Computed values

SCAN+rVV10 predicts that trigonal In2TiCl6 in P-3m1 has a ΔHf of -1.5 eV/atom. DFT (LDA) predicts that hexagonal YAgAl in P-62m has an electronic DOS in a window of about ±0.2 eV centered on the Fermi energy of 0.630 states/eV per atom. PET-OMat-S (machine-learned potential) predicts that tetragonal Be2GeSiBi4 in I-4 has a Hill-averaged shear modulus GH of 26.32 GPa, a Hill Young's modulus EH of 66.16 GPa, an elastic constant C11 of 68.34 GPa, an elastic constant C12 of 34.39 GPa, an elastic constant C13 of 33.07 GPa and an elastic constant C33 of 70.07 GPa. HSE06@PBE predicts that a sheet of Sb2S3 has an electron affinity of 3.9 eV.